{"formula": "bare W(110)", "case": "tricarbonyl(trimethylenemethane)ruthenium adsorbed on a full inhibitor layer of butanethiol (bound by BuSH → C4H9S* + ½ H2; 6.1 per nm²), 1.48 nm² cell", "xc": "r²SCAN+rVV10", "d_min(O_molecule–H_inhibitor) [angstrom]": 2.72, "Ru height of the precursor above the pristine layer's top heavy atom [angstrom]": 3.8, "Q_Bader(adsorbate) [e]": -0.02}
{"formula": "amorphous SiO2 with 4.1 OH per nm²", "case": "reaction O-H* + SiH2I2 → O-SiH2I* + HI at a full inhibitor layer of (dimethylamino)trimethylsilane (bound by SiMe3(NMe2) + H* → SiC3H9* + C2H7N; 2.8 per nm²), 1.45 nm² cell, gas at 10 Pa", "xc": "transition-state theory on ωB97M-V//r²SCAN+rVV10", "remark": "not checked against measurements; one patch of a glass that a learned potential made; the slab has a lower form; with estimated vibrations", "log10 of the net turnover frequency in s⁻¹ at 250 °C, neglecting competing reactions": -10.8, "log10 of the net turnover frequency in s⁻¹ at 400 °C, neglecting competing reactions": -8.6, "log10 of the net turnover frequency in s⁻¹ at 550 °C, neglecting competing reactions": -7.2}
{"formula": "(111) face of TiN with a complete NH adlayer in the bulk-continuation nitrogen sites", "case": "(cyclopentadienyl)tris(dimethylamido)hafnium adsorbed, in-plane cell area 0.93 nm²", "xc": "r²SCAN+rVV10", "remark": "not checked against measurements", "molecular adsorption energy, E(surface + molecule) − E(surface) − E(molecule) [eV]": -0.94}
{"formula": "hydroxylated monoclinic HfO2(-111) slab with a terminal OH density of 2.3 nm⁻² and a bridging OH density of 2.3 nm⁻²", "case": "reaction O-H* + HfCl4 → O-HfCl3* + HCl at a full inhibitor layer of butanethiol (bound by BuSH + OH* → C4H9S* + H2O; 3.8 per nm²), surface cell area 1.31 nm², p = 10 Pa", "xc": "transition-state theory on optB88-vdW//r²SCAN+rVV10", "remark": "not checked against measurements; from a constrained structure, not a true saddle; the true top may be higher; with estimated vibrations", "log10 k_fwd (k_fwd in s⁻¹, adsorbed reactant) at 250 °C": -1.8}
{"formula": "clean (0001) surface of ruthenium", "case": "reaction [C3H4F3S]* + HfCl4 → Cl* + [C3H4F3S]HfCl3 at a full inhibitor layer of CF3C2H4SH (bound by CF3C2H4SH → C3H4SF3* + ½ H2; 5.7 per nm²), surface cell area 1.57 nm², p = 10 Pa", "xc": "transition-state theory on r²SCAN+rVV10", "remark": "not checked against measurements; an inhibitor lifts off the surface, over an unknown barrier; from a constrained structure, not a true saddle; includes a rearrangement of the surface; the top may be a constrained point on the way into the layer; with estimated vibrations", "log10 of the net turnover frequency in s⁻¹ at 150 °C, neglecting competing reactions": -24.1, "log10 of the net turnover frequency in s⁻¹ at 250 °C, neglecting competing reactions": -19.6, "log10 of the net turnover frequency in s⁻¹ at 350 °C, neglecting competing reactions": -16.4}
{"formula": "amorphous WO3, OH coverage 4.1 nm⁻² (native WOx model)", "case": "reaction O-H* + Ru(EtCp)(dmpd) → O-Ru(EtCp)* + Hdmpd (Ru(EtCp)(dmpd) = (2,4-dimethylpentadienyl)(ethylcyclopentadienyl)ruthenium), surface cell area 1.46 nm², p = 10 Pa", "xc": "transition-state theory on optB88-vdW//r²SCAN+rVV10", "remark": "not checked against measurements; one patch of a glass that a learned potential made", "E_A (Arrhenius) for volatile product desorption at 250 °C [eV]": 1.26, "log10 k in s⁻¹ for the product desorption step at 250 °C": 8.1}
{"formula": "clean (111) surface of copper", "case": "HfCl4 adsorbed on a full inhibitor layer of methanesulfonic acid (bound by MeSO3H → CH3SO3* + ½ H2; 5.4 per nm²), surface cell area 1.48 nm², p = 10 Pa", "xc": "transition-state theory on rev-vdW-DF2//r²SCAN+rVV10", "remark": "not checked against measurements; the reference layer relaxed to a lower form; with estimated vibrations", "log10 θ_mol,eq (fractional, non-reactive) at 250 °C": -4.6}
{"formula": "β-Si3N4(0001) with 6.0 OH and 6.0 NH per nm², carrying the product of O-H* + Ru(cymene)(chd) → O-Ru(cymene)(chd·H)*", "case": "reaction Ru(cymene)(chd·H)* + H2 → RuH(cymene)* + chd·H2, surface cell area 1.50 nm², p = 10 Pa", "xc": "transition-state theory on r²SCAN+rVV10", "remark": "not checked against measurements; the slab has a lower form", "E_A (Arrhenius) for volatile product desorption at 250 °C [eV]": 0.40, "log10 of the prefactor of desorption of the gaseous product in s⁻¹ at 250 °C": 16.5, "log10 k in s⁻¹ for the product desorption step at 250 °C": 12.7}